Computed values

According to HSE06, KBrO3 in R3m has a theoretical electronic band gap of 5.20 eV.
At the HSE06 level, C12H10CoN6O6 in P2_1/c, no. 14 shows a theoretical electronic band gap of 3.79 eV.
At the HSE06 level, CoGa2Se4 in I-4, no. 82 shows a theoretical electronic band gap of 2.67 eV.
At the r2SCAN level, MgIr2Ga in P4/mmm, no. 123 shows a theoretical electronic band gap of 0.00 eV.
At the HSE06 level, RbMnUS3 in Cmcm shows a theoretical electronic band gap of 0.00 eV.
According to r2SCAN, Y2Ni2Te in P-6m2, no. 187 has a theoretical electronic band gap of 0.00 eV.
According to HSE06, PaHBr6 in P-1, no. 2 has a theoretical electronic band gap of 3.29 eV.
According to r2SCAN, Mg6Ni2Ga in Immm, no. 71 has a theoretical electronic band gap of 0.00 eV.
According to HSE06, dichromium trisulfide (Cr2S3) in P-1, no. 2 has a theoretical electronic band gap of 1.46 eV. In the lab, Cr2S3 (phase not stated) shows a band gap of 0.9 eV (n-type).
At the HSE06 level, Pb4Sn3WO13 in R3m, no. 160 shows a theoretical electronic band gap of 2.30 eV.
According to r2SCAN, Y4PSe3 in Cmmm has a theoretical electronic band gap of 0.00 eV.
According to HSE06, thorium oxide (ThO2) in Pnma, no. 62 has a theoretical electronic band gap of 5.04 eV. In the lab, ThO2 (Fm-3m) shows a band gap of 5.5 eV (approximate).
At the r2SCAN level, MoNi3Pt2 in C2/m, no. 12 shows a theoretical electronic band gap of 0.00 eV.
According to HSE06, MnInSn2Se5 in Cmc2_1, no. 36 has a theoretical electronic band gap of 0.00 eV.
At the r2SCAN level, Ni4GeSi in P4mm, no. 99 shows a theoretical electronic band gap of 0.00 eV.
At the r2SCAN level, barium bismuth oxide (BaBiO3) in Imma, no. 74 shows a theoretical electronic band gap of 0.00 eV.
At the HSE06 level, La2NTe in P4/nmm, no. 129 shows a theoretical electronic band gap of 0.00 eV.
According to HSE06, Ba2GeO4 in Pna21 has a theoretical electronic band gap of 5.83 eV.
At the HSE06 level, Np3Se5 in Pnma shows a theoretical electronic band gap of 1.09 eV.
According to GW (G₀W₀@r2SCAN), YScO3 in P63/mmc has a theoretical electronic band gap of 5.79 eV. In the lab, YScO3 (amorphous) shows a band gap of 6.0 eV (film).
At the HSE06 level, Ba3P6O6N8 in P-3, no. 147 shows a theoretical electronic band gap of 6.02 eV.
At the HSE06 level, UP2O6F2 in P-3m1 shows a theoretical electronic band gap of 3.42 eV.
At the r2SCAN level, La4Ni2N in C2/m, no. 12 shows a theoretical electronic band gap of 0.00 eV.
At the HSE06 level, Na2Cr(CO3)(PO4) in P21/m shows a theoretical electronic band gap of 5.30 eV.